Simulation summary

We ran mBEEF on VCoIrSi3 in R3m, #160 (2 + 2 superlattice) (remark: doubtful: it includes the strain energy of another functional's geometry) and found that its formation energy is -0.46 eV/atom.

We ran PBEsol on ZrNbC in P3m1, #156 (3 + 3 superlattice) and found that its calculated band gap is 0.00 eV.

When Cu6InSn in P4/mmm, #123 (1 + 1 superlattice) is calculated with r2SCAN+D3(BJ) (remark: doubtful: it includes the strain energy of another functional's geometry), the formation energy is 0.03 eV/atom.

When Pd2TeSeS2 in P2_1, #4 (2 + 2 superlattice) is calculated with r2SCAN (remark: doubtful: it includes the strain energy of another functional's geometry), the formation energy is -0.31 eV/atom.

When potassium niobate (KNbO3) in P4mm, #99 is calculated with r2SCAN+rVV10, the reflectance at 589 nm is 17.54 %, the refractive index at 589 nm is 2.441, the extinction coefficient at 589 nm is 0.000, the refractive index at 193 nm is 0.861 and the extinction coefficient at 193 nm is 1.080. When KNbO3 (Amm2) is measured, the refractive index is 2.3.

When Y3ZnN in Pm-3m, #221 is calculated with r2SCAN, the density is 5.314 g/cm³, the mean distance to the nearest neighbour is 2.580 Å, the lattice constant a is 4.765 Å and the mean distance from Y to its 2 nearest neighbours is 2.382 Å.

When La2Ni2SnSiN2 in P2_1/m, #11 (2 + 2 superlattice) is calculated with HSE06, the formation energy is -0.91 eV/atom.

We ran HSE06 on HfZrNi2Si2Ge2 in Pmm2, #25 (1 + 1 superlattice) and found that its volume is 15.4 Å³/atom.